First-principles data

rutile GeO₂, Ca interstitial defect (Caᵢ), in the lowest-energy configuration along its migration path; HSE06 (remark: a rival form or path lies close; not checked against measurements); lowest principal value of the defect elastic dipole, q = +2, Fermi energy at the valence-band maximum (expansion positive) 29.1 eV; second-largest principal value of the elastic dipole tensor Pij at q = +2 with the Fermi level at the valence band edge (positive sign for expansion) 36.6 eV; highest elastic dipole principal value for the defect with charge +2, Fermi level at the top of the valence band (expansion positive) 49.7 eV
HfZrO₄ in Pc, complex of N replacing O and Ti replacing Hf (NO–TiHf), atomically ordered alloy, global-minimum geometry for each charge state q; DD-r²SCAN (remark: not checked against measurements); lowest principal value of the defect elastic dipole, q = +3, Fermi energy at the valence-band maximum (expansion positive) -4.6 eV; second-largest principal value of the elastic dipole tensor Pij at q = +3 with the Fermi level at the valence band edge (positive sign for expansion) -0.2 eV; highest elastic dipole principal value for the defect with charge +3, Fermi level at the top of the valence band (expansion positive) 8.4 eV
wurtzite BeO in P6₃mc, Mo interstitial defect (Moᵢ), in the lowest-energy configuration along its migration path; HSE06 (remark: the supercell may bias an open shell's anisotropy; not checked against measurements); lowest principal value of the defect elastic dipole, q = +2, Fermi energy at the valence-band maximum (expansion positive) 22.7 eV; second-largest principal value of the elastic dipole tensor Pij at q = +2 with the Fermi level at the valence band edge (positive sign for expansion) 25.2 eV; highest elastic dipole principal value for the defect with charge +2, Fermi level at the top of the valence band (expansion positive) 52.8 eV
rutile SnO₂ in P4₂/mnm, complex of Hf replacing Sn and a Sn-site vacancy (HfSn–VSn), in the lowest-energy configuration along its migration path; r²SCAN (remark: depends on the cell's size; not checked against measurements); lowest principal value of the defect elastic dipole, q = -4, Fermi energy at the valence-band maximum (expansion positive) 13.6 eV; second-largest principal value of the elastic dipole tensor Pij at q = -4 with the Fermi level at the valence band edge (positive sign for expansion) 18.0 eV; highest elastic dipole principal value for the defect with charge -4, Fermi level at the top of the valence band (expansion positive) 18.4 eV